Calculated properties

[optB88-vdW//rev-vdW-DF2] the reaction Al(CH3CH(CH2)CH3)3* → Al(CH3CH(CH2)CH3)2* + CH3CH(CH2)CH3* on Al-terminated RuAl(100) precovered with 1.9 Me-amd per nm², 1.61 nm² cell, Me-amd: N,N'-dimethylacetamidinate (remark: the same calculation in rev-vdW-DF2 missed its lab check on clean surfaces' barriers; the barrier may be far too high, as the path may not begin at the reactant's lowest pose; the saddle has no imaginary mode on a rigid slab; the clean surface was searched harder than the layer): coverage-induced shift of the transition-state energy from its clean-surface value, both relative to the gas phase = 0.08 eV